{"formula": "TlPtBiO6", "sg": "P312", "case": "+1.6% biaxial strain in the (10-10) plane", "xc": "DFT (PBEsol)", "density of electronic states g(E) within roughly 0.2 eV on either side of the Fermi level [states/eV per atom]": 0.207, "elastic strain energy [meV atom⁻¹]": 3.284, "average in-plane stress (σ_xx + σ_yy)/2 (tensile > 0) [GPa]": 2.695}
{"formula": "Hf2TiRu", "sg": "P4/mmm", "case": "+1.5% biaxial strain in the (001) plane, other dimensions held", "xc": "rVV10", "density of electronic states g(E) within roughly 0.2 eV on either side of the Fermi level [states/eV per atom]": 1.361, "Fermi-surface average of v_F [10⁵ m/s]": 2.762}
{"formula": "BaNiPdP4", "sg": "I-4m2", "case": "-0.5% uniaxial strain along [100]", "xc": "HSEsol", "density of electronic states g(E) within roughly 0.2 eV on either side of the Fermi level [states/eV per atom]": 0.241, "elastic strain energy [meV atom⁻¹]": 0.167, "applied uniaxial stress (σ > 0 for tension) [GPa]": -0.371}
{"formula": "niobium disulfide", "sg": "R3̄m", "xc": "r²SCAN+D3(BJ)", "density of electronic states g(E) within roughly 0.2 eV on either side of the Fermi level [states/eV per atom]": 0.616, "Fermi-surface average of v_F [10⁵ m/s]": 4.372}
{"formula": "Ge3 Y1", "sg": "Cmcm", "case": "(100) biaxial strain, ε = +1%", "xc": "HSE12s", "density of electronic states g(E) within roughly 0.2 eV on either side of the Fermi level [states/eV per atom]": 0.302}
{"formula": "C1 Si3 Sn6", "sg": "I4̄m2", "case": "at a pressure of 1 GPa", "xc": "DFT (PBEsol)", "remark": "doubtful", "density of electronic states g(E) within roughly 0.2 eV on either side of the Fermi level [states/eV per atom]": 0.185}
{"formula": "Co2 La1 Zn2", "sg": "I4/mmm", "case": "lattice fixed to that of LaPt₂Zn₂", "xc": "DFT (PBEsol)", "density of electronic states g(E) within roughly 0.2 eV on either side of the Fermi level [states/eV per atom]": 1.322, "DOS spin polarization near E_F [%]": -55.45, "G_VRH [GPa]": 20.33, "Hill-averaged Young's modulus [GPa]": 50.60, "single-crystal elastic constant C11 [GPa]": 55.60, "single-crystal elastic constant C12 [GPa]": 21.11}
{"formula": "LuNi₂ Laves phase", "sg": "Fd3̄m", "case": "lattice fixed to that of PuNi₂", "xc": "PBEsol+SOC", "density of electronic states g(E) within roughly 0.2 eV on either side of the Fermi level [states/eV per atom]": 0.627, "largest local magnetic moment (spin contribution) [μ_B]": 0.000}
{"formula": "3R-TaSe2", "sg": "R3m", "case": "at 4 GPa", "xc": "HSE06+D3(BJ)", "density of electronic states g(E) within roughly 0.2 eV on either side of the Fermi level [states/eV per atom]": 0.588, "Fermi-surface average of v_F [10⁵ m/s]": 3.798}
{"formula": "B2 Ni3 Pd1", "sg": "Fmm2", "xc": "SCAN", "density of electronic states g(E) within roughly 0.2 eV on either side of the Fermi level [states/eV per atom]": 0.545}
{"formula": "Ca1 P1 Pd1", "sg": "P6₃/mmc", "case": "(101̄0) biaxial strain, ε = +2%", "xc": "WC", "density of electronic states g(E) within roughly 0.2 eV on either side of the Fermi level [states/eV per atom]": 0.598}
{"formula": "C2 Nb1 Si1", "sg": "R3m", "xc": "DFT (r2SCAN)", "density of electronic states g(E) within roughly 0.2 eV on either side of the Fermi level [states/eV per atom]": 0.445, "Fermi-surface average of v_F [10⁵ m/s]": 3.362}
{"formula": "C1 Hf6 Sb1", "sg": "R3̄", "xc": "hybrid DFT (HSE06)", "density of electronic states g(E) within roughly 0.2 eV on either side of the Fermi level [states/eV per atom]": 0.305}
{"formula": "platinum", "sg": "R3̄m", "xc": "DFT (r2SCAN)", "density of electronic states g(E) within roughly 0.2 eV on either side of the Fermi level [states/eV per atom]": 1.684, "Fermi-surface average of v_F [10⁵ m/s]": 3.841}
{"formula": "ZrNbSe4", "sg": "P2/m", "case": "-1.5% uniaxial strain along [001]", "xc": "v2-sregTM", "density of electronic states g(E) within roughly 0.2 eV on either side of the Fermi level [states/eV per atom]": 0.440}
{"formula": "Al1 Cu2 Ga4 In1 La2", "sg": "Pmm2", "xc": "r²SCAN+D4", "density of electronic states g(E) within roughly 0.2 eV on either side of the Fermi level [states/eV per atom]": 0.267}